Computed values

HSE run on In2Te (0001) surface (P-3m1, trigonal), 5.5 Å thick finished: calculated direct gap Eg,dir = 1.688 eV
HISS run on MgZn2Se2Te (1 0 0) surface (Imm2, orthorhombic), 6.2 Å thick finished: calculated direct gap Eg,dir = 3.409 eV
HSE run on CaMgTaN3 (0 0 1) surface (P2_1/m, monoclinic), 7.7 Å thick finished: calculated direct gap Eg,dir = 2.593 eV
GGA-PBEsol run on Fr2PdH6 (1 1 0) surface (Fm-3m, cubic), 9.6 Å thick finished: calculated direct gap Eg,dir = 3.303 eV
r²SCAN+D3(BJ) run on BaSeS (Cmcm), sheet, 2 layers finished: calculated direct gap Eg,dir = 1.624 eV
BLYP run on Ag2PdF4, (010) film, about 9 Å thick (on the ordered crystal's own axes), with H for the outermost F finished: calculated direct gap Eg,dir = 1.410 eV
HSEsol run on Na2LiRhH6 (1 1 0) surface (Fm-3m, cubic), 7.6 Å thick finished: calculated direct gap Eg,dir = 3.773 eV
vdW-DF3-opt2 run on Sr2SiF8 (0 0 1) surface (C2/m, monoclinic), 13.1 Å thick finished: calculated direct gap Eg,dir = 5.185 eV
HISS run on LuBiO3 (11-20) surface (R3c, rhombohedral), 5.9 Å thick finished: calculated direct gap Eg,dir = 4.803 eV
HSE run on La3CuO6 (P2/m, monoclinic) finished: calculated direct gap Eg,dir = 2.667 eV
r²SCAN run on CdHgZnTe3 (P3m1, trigonal) finished: calculated direct gap Eg,dir = 0.527 eV
LDA run on MgSnGe2O6 (C2/c, monoclinic) finished: calculated direct gap Eg,dir = 2.312 eV